Computed values

DFT-HSE06 run on rhombohedral InGa3As2Sb2 in R3m, -1.5% equibiaxial strain in (11-20) finished: energy relative to the unstrained cell = 5.152 meV/atom, mean in-plane stress, positive in tension = -1.938 GPa
vdW-DF3-opt1 run on trigonal ordered Sn0.6Ge0.4S2 in P-3m1, -1.6% equibiaxial strain in (0001) finished: energy relative to the unstrained cell = 5.646 meV/atom, mean in-plane stress, positive in tension = -2.648 GPa
DFT-r2SCAN run on Al2PSb in Pmc21, -1% biaxial strain in the (001) plane finished: energy relative to the unstrained cell = 2.516 meV/atom, mean in-plane stress, positive in tension = -1.658 GPa
WC run on rhombohedral CdHfN2 in R-3m, ε_biax = +1.6% in the (0001) plane, all other strains zero finished: energy relative to the unstrained cell = 9.920 meV/atom, mean in-plane stress, positive in tension = 7.594 GPa
Stillinger-Weber (force field) run on wurtzite ZnTe in P63mc, -1.2% biaxial strain in the (0001) plane finished: energy relative to the unstrained cell = 2.158 meV/atom, mean in-plane stress, positive in tension = -1.042 GPa
DFT-HSE06 run on monoclinic Ga3AlN3As in Pm, -1.2% equibiaxial strain in (001) finished: energy relative to the unstrained cell = 3.606 meV/atom, mean in-plane stress, positive in tension = -3.596 GPa
rVV10 run on orthorhombic antimony selenide in Pnma, -1% strain applied along the [001] axis finished: energy relative to the unstrained cell = 0.316 meV/atom, uniaxial stress, positive in tension = -0.357 GPa
CHGNet 0.3.0 (machine-learned potential) run on tetragonal ordered ZnSe0.5Te0.5 in P-4m2, +1.5% strain along the [001] axis, no transverse cell relaxation finished: energy relative to the unstrained cell = 1.218 meV/atom, uniaxial stress, positive in tension = 0.905 GPa
DFT-PBEsol run on B1 lead selenide, +2.4% equibiaxial strain in (110) finished: energy relative to the unstrained cell = 9.594 meV/atom, mean in-plane stress, positive in tension = 2.202 GPa
MACE-MPA-0 (machine-learned potential) run on tetragonal TiVSi in P4/nmm, -2% strain applied along the [100] axis finished: energy relative to the unstrained cell = 0.177 meV/atom, uniaxial stress, positive in tension = -0.318 GPa
bond-order (force field) run on zinc-blende GaAs in F-43m, +2.25% shear strain between [001] and [110] finished: energy relative to the unstrained cell = 1.719 meV/atom, shear stress = 1.072 GPa
DFT-PBEsol run on tetragonal Li2TlAlSe4 in I-4, ε_biax = -3% in the (001) plane, all other strains zero finished: energy relative to the unstrained cell = 10.59 meV/atom, mean in-plane stress, positive in tension = -2.446 GPa
DFT-r2SCAN run on CdZnS2 in P3m1, +1% biaxial strain in the (0001) plane finished: energy relative to the unstrained cell = 1.357 meV/atom, mean in-plane stress, positive in tension = 1.069 GPa
rigid-ion Morse (force field) run on alpha-quartz silica, under +4.5% shear between [1-100] and [0001] finished: energy relative to the unstrained cell = 4.125 meV/atom, shear stress = 2.352 GPa
vdW-DF-C09 run on cubic gallium antimonide, under +6.75% shear between [110] and [001] finished: energy relative to the unstrained cell = 15.15 meV/atom, shear stress = 2.398 GPa
DFT (LDA) run on cubic indium phosphide in F-43m, under +3.6% shear between [110] and [001] finished: energy relative to the unstrained cell = 4.552 meV/atom, shear stress = 1.625 GPa
SevenNet-0 (machine-learned potential) run on A15 V3Ge in Pm-3n, +2.4% strain applied along the [110] axis finished: energy relative to the unstrained cell = 3.268 meV/atom, uniaxial stress, positive in tension = 3.263 GPa
DFT-PBEsol run on monoclinic Cu2CdSnS2Se2 in C2, ε_biax = +1.5% in the (001) plane, all other strains zero finished: energy relative to the unstrained cell = 4.556 meV/atom, mean in-plane stress, positive in tension = 2.120 GPa
vdW-DF3-opt1 run on Cs3RbTe2 in P-4m2, -1.5% biaxial strain in the (001) plane finished: energy relative to the unstrained cell = 1.449 meV/atom, mean in-plane stress, positive in tension = -0.283 GPa
DFT-r2SCAN run on chalcopyrite CuBSe2, -4.5% strain applied along the [001] axis finished: energy relative to the unstrained cell = 8.971 meV/atom, uniaxial stress, positive in tension = -3.516 GPa
DFT-r2SCAN run on cubic MnAu2Ga in Fm-3m, +2.4% strain applied along the [110] axis (remark: doubtful: the k-mesh, or the interpolation on it, may be too coarse) finished: energy relative to the unstrained cell = 1.060 meV/atom, uniaxial stress, positive in tension = 0.169 GPa
PBEsol+D3(BJ) run on zincblende zinc sulfide, -1% strain applied along the [001] axis finished: energy relative to the unstrained cell = 0.339 meV/atom, uniaxial stress, positive in tension = -0.554 GPa
PET-OMAD-S (machine-learned potential) run on rhombohedral InAlO3 in R3m, +1.5% strain along the [11-20] axis, no transverse cell relaxation finished: energy relative to the unstrained cell = 2.211 meV/atom, uniaxial stress, positive in tension = 4.284 GPa
r²SCAN+D3(BJ) run on monoclinic MgNbVO2F8 in Cm, +1.2% strain applied along the [100] axis finished: energy relative to the unstrained cell = 0.312 meV/atom, uniaxial stress, positive in tension = 0.558 GPa
DFT (LDA) run on rhombohedral MgHg2ZnSe4 in R3m, +1.6% strain applied along the [0001] axis finished: energy relative to the unstrained cell = 1.292 meV/atom, uniaxial stress, positive in tension = 1.037 GPa
Stillinger-Weber (force field) run on rhombohedral Cd2Zn3S2Se3 in R3m, ε_biax = +2% in the (11-20) plane, all other strains zero finished: energy relative to the unstrained cell = 9.127 meV/atom, mean in-plane stress, positive in tension = 3.050 GPa
DFT-PBEsol run on InAl4P4As in R3m, +2% uniaxial strain along [1-100] finished: energy relative to the unstrained cell = 2.990 meV/atom, uniaxial stress, positive in tension = 2.207 GPa
r²SCAN+D3(BJ)-ATM run on orthorhombic calcium magnesium oxide in Pmmn, +2.4% equibiaxial strain in (001) finished: energy relative to the unstrained cell = 11.80 meV/atom, mean in-plane stress, positive in tension = 6.642 GPa
GFN1-xTB (tight binding) run on tetragonal Si3Ge2Sn in I-4m2, +1.2% strain applied along the [001] axis finished: energy relative to the unstrained cell = 0.770 meV/atom, uniaxial stress, positive in tension = 0.873 GPa
SevenNet-l3i5 (machine-learned potential) run on rhombohedral Hg5SSeTe3 in R3m, +2% strain along the [0001] axis, no transverse cell relaxation finished: energy relative to the unstrained cell = 2.560 meV/atom, uniaxial stress, positive in tension = 1.209 GPa
rMS-RPBEl run on zincblende mercury sulfide, under +1.2% shear between [110] and [001] finished: energy relative to the unstrained cell = 0.290 meV/atom, shear stress = 0.292 GPa
PET-OMat-S (machine-learned potential) run on cubic MoSnO4 in P2_13, +1.5% equibiaxial strain in (001) finished: energy relative to the unstrained cell = 0.451 meV/atom, mean in-plane stress, positive in tension = 0.265 GPa